Compound; Case; Method; Remark; Result
MgO; Hf substituting for Mg, charge +1, spin 1/2, about D4h symmetry, nucleus: O with 6 Mg at 2.08 to 2.11 Å, 4.71 Å from the atom with the most spin, mean of 8 alike; HSE06; -; "isotropic hyperfine interaction with the oxygen-17 nucleus -1.34 MHz; anisotropic part b of the ¹⁷O hyperfine interaction (A∥ = a_iso + 2b) -0.21 MHz; nuclear quadrupole coupling constant of ¹⁷O 0.14 MHz; asymmetry parameter η 0.18; net unpaired spin inside the atomic Voronoi polyhedron 0.001 electrons"
monoclinic Ga₂O₃; S substituting for O next to Zn substituting for Ga, charge 0, spin 1/2, on the Ga site with 4 O at a mean 1.84 Å and the O site with 3 Ga at a mean 1.91 Å, about Cs symmetry, nucleus: O with 3 Ga at 1.84 to 1.95 Å, 2.89 Å from the atom with the most spin, mean of 2 alike; PBEsol on HSE06 geometries; this charge is never the stable one; "isotropic hyperfine interaction with the oxygen-17 nucleus -10.7 MHz; anisotropic part b of the ¹⁷O hyperfine interaction (A∥ = a_iso + 2b) -8.93 MHz; nuclear quadrupole coupling constant of ¹⁷O 4.88 MHz; net unpaired spin inside the atomic Voronoi polyhedron 0.056 electrons"